intermetallic YFe4Ni8 (No. 12), V_Ni× center (14-fold site), 26-atom host supercell by HSE06 -> DOS within ~0.4 eV of E_F 0.255 states/eV per atom, degree of spin polarisation around E_F -7.62 %, net spin magnetization integrated over the cell 34.8 Bohr magnetons, highest spin magnetic moment among all atomic sites 3.290 Bohr magnetons
TaMo5 (P-3m1), (10-10) surface, 11.6 Å film by HSEsol+SOC -> DOS within ~0.2 eV of E_F 0.495 states/eV per atom
Ca2RuZn3 (R-3m), neutral Ca-on-Ru antisite, 24-atom cell by SG4 -> DOS within ~0.4 eV of E_F 0.566 states/eV per atom
intermetallic Mn3Fe4 (100) (No. 12), film thickness 8.0 Å by TM -> electron work function 4.12 eV